Q: What does HSE06 hybrid DFT give for the In<sub>0.5</sub>Ga<sub>0.5</sub>As/InP(001) heterojunction?
A: The valence-band edge of In<sub>0.5</sub>Ga<sub>0.5</sub>As above that of InP is 0.40 eV and the conduction-band edge of In<sub>0.5</sub>Ga<sub>0.5</sub>As above that of InP is -0.36 eV.

Task: estimate the HSE06 hybrid DFT result for the interface of CaF2 on Si(111) (remark: an idealized interface; this method failed its lab check).
Answer: valence-band edge of CaF<sub>2</sub> above that of Si -7.03 eV and conduction-band edge of CaF<sub>2</sub> above that of Si 1.26 eV